First-principles data

Ti6C5 (space group C2/m, #12); DFT-r2SCAN; resistivity at 300 K 16.2 μΩ cm
Sc2AsTe (space group P63/mmc, #194); DFT-PBEsol; resistivity at 300 K 24.6 μΩ cm
Sc2SnP (space group R-3m, #166); DFT-PBEsol; resistivity at 300 K 32.3 μΩ cm
Y3Cu4Si4 (space group Immm); DFT-r2SCAN; resistivity at 300 K 19.9 μΩ cm
MgHf4N5 (space group I4/m, #87); DFT-r2SCAN; resistivity at 300 K 16.8 μΩ cm
LaPt8As2 (space group C2/m, #12); DFT-r2SCAN; resistivity at 300 K 39.1 μΩ cm
Sc4Ir7Ge6 (space group Im-3m, #229); DFT-PBEsol; resistivity at 300 K 53.2 μΩ cm
Sc3MgIr2 (space group P4/mmm, #123); DFT-r2SCAN; resistivity at 300 K 17.0 μΩ cm
Dy4S3 (space group R-3m); DFT-r2SCAN; resistivity at 300 K 51.6 μΩ cm
Hf4Zr3N8 (space group C2/m, #12); DFT-r2SCAN; resistivity at 300 K 19.4 μΩ cm
NiIrSi (space group Pnma, #62); DFT-r2SCAN; resistivity at 300 K 49.4 μΩ cm
Ho3Cd8 (space group R-3m, #166); DFT-r2SCAN; resistivity at 300 K 35.4 μΩ cm
YZr3N4 (space group Cmmm, #65); DFT-PBEsol; resistivity at 300 K 14.3 μΩ cm
Y6RhS5 (space group C2/m, #12); DFT-r2SCAN; resistivity at 300 K 102.1 μΩ cm
Sc5Se6 (space group C2/m, #12); DFT-r2SCAN; resistivity at 300 K 36.5 μΩ cm
HgIn4Te3 (space group P2/c); DFT-r2SCAN; resistivity at 300 K 125.0 μΩ cm
MgAg2Hg (space group I-4m2); DFT-r2SCAN; resistivity at 300 K 5.6 μΩ cm
rock-salt HfC (space group Fm-3m); DFT-PBEsol; resistivity at 300 K 13.3 μΩ cm [experimental value: resistivity 45 μΩ cm (rock salt)]
antiperovskite Sc3InN; DFT-r2SCAN; resistivity at 300 K 21.5 μΩ cm
La4Pt3 (space group R-3c, #167); DFT-r2SCAN; resistivity at 300 K 186.9 μΩ cm
LiPd (space group P-6m2); DFT-PBEsol; resistivity at 300 K 3.6 μΩ cm
Ti3Ru4Si (space group P4/mmm); DFT-PBEsol; resistivity at 300 K 14.8 μΩ cm
Hf3MoZn2 (space group P-3m1); DFT-r2SCAN; resistivity at 300 K 50.7 μΩ cm
K3In4Bi4 (space group Immm, #71); DFT-r2SCAN; resistivity at 300 K 86.0 μΩ cm
CuAs (space group P63/mmc, #194); DFT-r2SCAN; resistivity at 300 K 16.9 μΩ cm
DyNi2B2 (space group C2/c, #15); DFT-PBEsol; resistivity at 300 K 42.5 μΩ cm
ScRh6SiP3 (space group P-6); DFT-PBEsol; resistivity at 300 K 103.8 μΩ cm
Zr3AlN (space group Cmcm, #63); DFT-r2SCAN; resistivity at 300 K 31.8 μΩ cm
Zr3HgO (space group Cmcm, #63); DFT-r2SCAN; resistivity at 300 K 56.1 μΩ cm
Sc6N5 (space group C2/m, #12); DFT-r2SCAN; resistivity at 300 K 19.1 μΩ cm
Zr4CN3 (space group C2/m); DFT-r2SCAN; resistivity at 300 K 14.4 μΩ cm
LiPd6Te (space group I4/mmm, #139); DFT-PBEsol; resistivity at 300 K 10.3 μΩ cm